Computed values

[B2GP-PLYP-D3(BJ)//ωB97X-D3(BJ)] gaseous Zn(allyl)Me, name: (allyl)(methyl)zinc (remark: not checked against measurements): first vertical ionization energy = 8.30 eV, adiabatic ionisation potential (AIP) = 7.81 eV
[r2SCAN + transition-state theory with r2SCAN vibrations] AlZr (Cmcm), Al_Zr-V_Zr pair (remark: this method missed its lab check on diffusion in compounds; its lowest form is Al vacancy plus 2 × Al on Zr's site; a lower path may exist; uses lower magnetic states in which it wasn't relaxed): log₁₀ of the defect's own diffusivity parallel to b (cm²/s, not multiplied by defect concentration) at 300 °C = -20.7
[ωB97X-D3(BJ)] intermediate of the gas-phase ligand exchange Pt(acac)2 + SiH2Cl2 → Pt(acac)Cl + SiH2ClOC(CH3)(CHC(CH3)(O)), singlet, with both the old and the new bonds; acac: acetylacetonate: distance between the Si and O atoms that become bonded in the reaction = 1.79 Å, Si-O MBO (bond formed on reaction) = 0.98
[ωB97M-V//ωB97X-D3(BJ)] gas-phase dissociation SnH2Me⁻ → SnH2⁻ + CH3 (remark: not checked against measurements): dissociation energy at 0 K = 2.30 eV